a single Co adatom on Cu(111) with a quarter monolayer of I by r²SCAN+rVV10 (remark: the added element's arrangement is assumed) -> nearest-neighbor Cu distance at the saddle point of the minimum-barrier hop 2.41 Å, transition-state height above the clean surface's topmost atom, for the lowest-barrier hop -0.30 Å, Bader charge at the saddle point for the most favorable hop 0.47 e, adatom spin moment magnitude (Hirshfeld) at the lowest-barrier hopping saddle point 1.95 μB
single W atom adsorbed on a pseudomorphic Cu bilayer on Ru(0001) by r²SCAN+rVV10 (remark: the adatom is metastable, as it's lower once it enters or rearranges the surface; it's partly embedded in the top layer; functionals disagree on its spin; the added element's arrangement is assumed) -> shortest interatomic distance to Cu at the equilibrium adsorption site (lowest in energy) 2.37 Å, vertical distance above the outermost atom of the clean surface, at the minimum-energy site 0.95 Å, Bader charge in the ground-state adsorption site 0.38 e, abs(μ_spin) on the adatom (Hirshfeld, lowest site) 2.30 μB